Calculated properties

| crystal | space group | case | method | remark | directionally averaged hole effective mass (harmonic mean) [m_e] |
|---|---|---|---|---|---|
| metatelluric acid | P2₁2₁2₁, no. 19 | ε_biax = -1.5% in the (001) plane | r²SCAN+D3(BJ) | doubtful | 5.463 |